Calculated properties

crystal; space group; method; remark; mixing energy relative to Pt₂CuAl and Ag₂CuAl in the P4/mmm structure [meV/atom]
AgPtCuAl; Pmmm; OFR2; doubtful: the cell and its end members may not have kept one structure; 7.567